DFT results

According to one-shot HSE06 on r2SCAN+rVV10 orbitals and geometries, a free-standing α-Ga2O3(01-12) slab (corundum, R-3c) with 3 cation layers (pristine surface, indexed using lattice parameters 5.0, 5.0 and 13.4 Å) (remark: not checked against measurements; the k-mesh can miss a band edge) has an electron affinity (from the bulk band edge, face with the higher vacuum level) of 4.76 eV and an electron affinity (from the bulk band edge, face with the lower vacuum level) of 3.37 eV. At the HSE06 on r2SCAN+rVV10 geometries level, a free-standing (100) film of 6 cation layers cut from antipolar orthorhombic (Pbca) HfO2 (indexed on a 10.0 × 5.2 × 5.0 Å cell, with 1 H2O taken up on each face per 26 Å² cell) (remark: not checked against measurements; sensitive to the arrangement of H; the k-mesh can miss a band edge) shows an electron affinity (from the bulk band edge, mean of both faces) of 1.78 eV. At the r2SCAN+rVV10 level, an isolated slab of 8 cation layers cleaved from bulk rutile TiO2 (P42/mnm) along the (110) plane (clean slab) (remark: not checked against measurements; the k-mesh can miss a band edge) shows an electron affinity (from the bulk band edge, mean of both faces) of 5.28 eV. At the r2SCAN+rVV10 level, a free-standing fluorite (Fm-3m) CeO2(110) slab with 8 cation layers (6 H2O(ads) per side per cell, cell area 42 Å²) (remark: not checked against measurements; some molecules are loosely bound and turn easily; sensitive to the arrangement of H; the k-mesh can miss a band edge) shows an electron affinity (from the bulk band edge, mean of both faces) of 4.86 eV. At the r2SCAN+rVV10 level, a freestanding Hf0.5Zr0.5O2 membrane with (011) faces and 5 cation layers, derived from the polar oIII polymorph (Pca2_1) (adsorbate-free, polar along c, Hf and Zr ordered in alternate layers) (remark: not checked against measurements; it may have no barrier to the lower form; only metastable; the k-mesh can miss a band edge) shows an electron affinity (from the bulk band edge, polarization's positive face) of 1.03 eV and an electron affinity (from the bulk band edge, polarization's negative face) of 2.45 eV. According to r2SCAN+rVV10, a free-standing (100) slab of monoclinic (P21/c) ZrO2 with 6 cation layers (both in-plane lattice parameters strained by +3%, bare faces) (remark: not checked against measurements; the k-mesh can miss a band edge) has an electron affinity (from the bulk band edge, mean of both faces) of 3.81 eV. According to r2SCAN+rVV10, a free-standing (100) film of 8 cation layers cut from rock salt (Fm-3m) AlN (bare) (remark: not checked against measurements; the k-mesh can miss a band edge) has an electron affinity (from the bulk band edge, mean of both faces) of -0.72 eV. At the one-shot HSE06 on r2SCAN+rVV10 orbitals and geometries level, a free-standing α-Al2O3(11-20) slab (corundum, R-3c) with 6 cation layers (hkl in the 4.8 × 4.8 × 13.0 Å cell setting, 2 NH3/36 Å² adsorbed on each face) (remark: not checked against measurements; sensitive to the arrangement of H; the k-mesh can miss a band edge) shows an electron affinity (from the bulk band edge, mean of both faces) of -1.81 eV.